Simulation summary

Crystal; Symmetry; Case; Functional; c lattice constant [Å]; D_calc [g/cc]; avg. NN distance r_NN [Å]; Shortest Se–X distance (X in the first shell) [Å]; Maximum distance from Se to its first-shell neighbors [Å]; Strain along the (112̄0) plane normal [%]
Co₄P₄Se₃S; No. 146; (112̄0) biaxial strain, ε = +1%; HSE; 9.674; 6.118; 2.246; 2.266; 2.375; -0.402